Calculations on orthorhombic PuK3O4 (Cmmm, orthorhombic) with r2SCAN+U yield a Pu-projected spin moment magnitude from a calculation with spin-orbit coupling of 2.52 μ_B.